First-principles data

r2SCAN predicts that YPd₄Cu₃ (#123) has an unscreened plasma energy of the conduction electrons of 4.20 eV, a minimum principal-axis bare plasma energy ħω_p,min of 4.12 eV, a total solar absorptance of an opaque surface of 43 %, a luminous transmittance T_lum for a 10 nm thin film of 19 %, a spectral extent of optical hyperbolicity of 0.00 eV and an average imaginary part of the interband relative permittivity (800–2500 nm) of 29. r2SCAN predicts that RuZn₈ (#139) has a magnetization M of 0.00 μ_B/atom. r2SCAN predicts that Sr₄CaH₁₀ (#166) has a principal component of the electric field gradient at the calcium site of -0.73 ×10²¹ V/m², a quadrupole asymmetry parameter for calcium of 0.00, a magnitude of C_Q(Ca) of 0.724 MHz and a position of the highest-frequency peak in the calcium NQR spectrum of 0.155 MHz. r2SCAN+rVV10 predicts that ScBi (scandium bismuthide) (#194) has a magnitude of C_Q(Bi) of 3.91 MHz and a position of the highest-frequency peak in the bismuth NQR spectrum of 0.651 MHz. r2SCAN+rVV10 predicts that NiFeSe₂ (#115) has a N(E_F) of 0.70 per eV per atom. r2SCAN+U gives gillardite (Cu₃Ni(OH)₆Cl₂) a density-of-states mass of conduction electrons of 13 m_0, a CB effective density of states at 300 K of 1.2e+21 cm^-3, a gap to the next-higher conduction band in the same spin channel of 0.17 eV, a m_h* of 9.3 m_0, a valence-band density-of-states effective mass of 9.0 m_0 and a VB effective density of states at 300 K of 6.7e+20 cm^-3. r2SCAN+rVV10 gives C₁₇H₁₆ClNO (#4) an energy separation ΔE to the next valence band of 0.00 eV. r2SCAN gives Na₃Tl(NO₃)₄ (#155) a volume per atom of 13.8 Å^3/atom.